Simulation summary

La3GaO6 [Cmc2_1], zirconium substitutional on lanthanum (ZrLa), crystallographic site 4a located at 0, 0.11, 0 / r2SCAN with HSE06 band edges / transition level above valence band (+1/-1): 4.15 eV / transition level below conduction band (+1/-1): 1.33 eV
Ca4SbAsO [I4mm], (101) surface, ending in half a plane of CaO over Ca / r²SCAN / mean surface energy: 0.83 J/m² / mean tensile surface stress averaged over directions: 0.4 N/m
monoclinic hafnium dioxide, sulfur substitutional on oxygen complexed with a tantalum substitutional on hafnium (SO–TaHf) / HSE (remark: some electrons of S_O–Ta_Hf(-2) may be the host's own; a level of S_O–Ta_Hf may be missing) / transition level above valence band (-1/-2): 5.61 eV / transition level below conduction band (-1/-2): 0.08 eV
Ni19Ge12 [C2], (110) facet, NiGe2 termination above Ni6Ge2 and, on the other side, Ni6Ge2 termination above 2 Ge / r²SCAN / mean surface energy: 1.50 J/m² / mean tensile surface stress averaged over directions: 2.7 N/m
Mg3Mo2Al18 [Fd-3m], (110) facet, half a plane of Al termination above half a plane of MgMo, 2 Al, 2 Al, half a plane of Al and Mg2MoAl4 / r²SCAN / work function: 4.27 eV
Ba3Au4Ga4 [Immm], (010) facet, Ba3Au4Ga4 termination above Ba3Au4Ga4 / r²SCAN / outer atoms move out from slab middle (Ba): 0.02 Å / outer atoms move out from slab middle (Ga): 0.02 Å
Cs3AlAs2 [P2_1/c], (10-1) facet, Cs termination above Cs and 2 Cs, from the bulk band edges / r2SCAN+rVV10 / electron affinity: 0.71 eV
Ga4Sb3As [P-43m], interstitial As, in the growth that favours it most / r2SCAN+rVV10 with HSE06 band edges / formation energy with Fermi level in mid gap: 2.93 eV
β-gallium(II) sulfide, arsenic substitutional on sulfur (AsS) / r2SCAN+rVV10 with HSE06 band edges / transition level above valence band (0/-1): 0.55 eV / transition level below conduction band (0/-1): 1.78 eV
BaSe2O5 (barium diselenite) [P2_1/c] / r²SCAN / volume: 16.4 Å³/atom
Ca2BiF [P2_1/c], fluorine-on-bismuth antisite (FBi) / r2SCAN+rVV10 with HSE06 band edges (remark: further charges may be stable) / zero phonon line (electron capture at charge +2): 1.00 eV / relaxation energy (electron capture at charge +2): 0.38 eV / mean phonon energy (electron capture at charge +2): 24 meV / lower bound on the Huang Rhys factor (electron capture at charge +2): 15.7 / classical barrier to nonradiative capture (electron capture at charge +2): 0.25 eV / emission peak if radiative (electron capture at charge +2): 0.62 eV
Sr3As4 [Fdd2], P on As's site, site 16b at 0.09 0.5 0.0, in the growth that favours it most / r2SCAN+rVV10 with HSE06 band edges / formation energy with Fermi level in mid gap: 0.06 eV
CeHBrCl [P6_3mc] / r2SCAN+rVV10 / computed layer band gap: 0.83 eV / computed layer least direct gap within one spin: 0.84 eV
C9H7AgN2 [P2_1], sulfur substitutional on nitrogen (SN), crystallographic site 2a located at 0.02, 0.51, 0.29 / DD-RSH-CAM / transition level above valence band (+1/0): 2.68 eV / transition level below conduction band (+1/0): 2.33 eV / transition level above valence band (0/-1): 4.45 eV / transition level below conduction band (0/-1): 0.55 eV
CsK2Ho(PO4)2 [P-3m1], barium substitutional on cesium (BaCs) / r2SCAN with HSE06 band edges (remark: 4f levels left out) / transition level above valence band (+1/0): 5.26 eV / transition level below conduction band (+1/0): 1.54 eV
V2O3 [Iba2], (011) surface, ending in VO2 over V2O2, from the bulk band edges / HSE / electron affinity: 2.76 eV